{"compound": "the gas-phase ion-pair formation e⁻ + ZnCl2(SMe2) → ZnCl(SMe2)⁺ + Cl⁻ + e⁻", "method": "CCSD(T)//ωB97X-D3(BJ)", "remark": "not checked against measurements", "thermodynamic threshold energy at 0 K [eV]": 7.04}
{"compound": "Si", "system": "gallium–sulfur complex (GaSi–SSi), charge 0, spin 1/2, about C3v symmetry, nucleus: Si with 3 Si at 2.35 Å and 1 S at 2.39 Å, with the most spin, mean of 3 alike", "method": "DFT-HSE06", "remark": "probably depends on the cell's size; the isotropic part lacks core polarization", "Fermi-contact hyperfine coupling a for silicon-29 [MHz]": -31.8, "²⁹Si anisotropic hyperfine parameter b (with A∥ = a + 2b) [MHz]": -11.1}
{"compound": "Ge,Sn-codoped polar orthorhombic ZrO2 (Pca2₁) with 6.25% Ge and 6.25% Sn on the cation sites", "system": "stress-free, single Zr28Ge2Sn2O64 special quasirandom structure, collective polarization reversal through the nonpolar tetragonal intermediate", "method": "DFT-PBEsol", "remark": "the same calculation in r2SCAN+rVV10 missed its lab check; real films switch at far lower fields", "Ec,int from the path's maximum slope, forward direction [MV/cm]": 9.9, "backward intrinsic coercive field (maximum-slope estimate from the switching path) [MV/cm]": 6.7}
{"compound": "β-Ga2O3", "space_group": "C2/m", "system": "strontium dopant on a gallium site (SrGa), charge +2, spin 3/2, on the Ga site with 6 O at a mean 2.00 Å, about Cs symmetry, nucleus: Ga with 4 O at 1.81 to 1.87 Å, 3.89 Å from the atom with the most spin, mean of 2 alike", "method": "PBEsol on HSE06 geometries", "remark": "a lower, rearranged state exists; a state with opposed spins is lower; the ground state is unsure", "spin density integrated over the atom's Voronoi cell [electrons]": -0.001}